First-principles data

Q: What does GGA-PBEsol give for Bi on Mo's site at the ⟨100⟩ edge dislocation in Mo (Im-3m) (Burgers vector ⟨100⟩, line along ⟨011⟩, glide plane (011), one defect per 8.9 Å of line)?
A: The distance between Bi and its closest neighboring atom in the bulk is 2.80 Å and the net charge on the bismuth atom from Löwdin population analysis, in the bulk is -0.01 e.